Calculated properties

## Co [P6_3/mmc, #194], F_i center, FM, at 1 bar F2, compound formation neglected
PBEsol on rescaled RPBE geometries results
remark: not checked against measurements
log10 of the equilibrium concentration of dissolved F in atoms per host atom at 100 °C: -29.6
log10 of the equilibrium concentration of dissolved F in atoms per host atom at 400 °C: -18.3
log10 of the equilibrium concentration of dissolved F in atoms per host atom at 800 °C: -13.0

## V [Im-3m, #229], F bound to a monovacancy, vacancies in thermal equilibrium, F2 partial pressure of 1 bar, neglecting compound formation
RPBE on rescaled r2SCAN geometries results
remark: not checked against measurements; run without spin, though r2SCAN would give the crystal moments; beyond the dilute limit, so only a formal value
log10 of the equilibrium concentration of dissolved F in atoms per host atom at 100 °C: 4.3
log10 of the equilibrium concentration of dissolved F in atoms per host atom at 400 °C: 0.8
log10 of the equilibrium concentration of dissolved F in atoms per host atom at 800 °C: -0.7

## Ti2AlC [P63/mmc], interstitial F, under 1 bar each of HF and H2, if no compound forms
RPBE on rescaled r2SCAN geometries results
remark: not checked against measurements
log10 of the equilibrium concentration of dissolved F in atoms per host atom at 100 °C: -5.5
log10 of the equilibrium concentration of dissolved F in atoms per host atom at 400 °C: -5.1
log10 of the equilibrium concentration of dissolved F in atoms per host atom at 800 °C: -4.8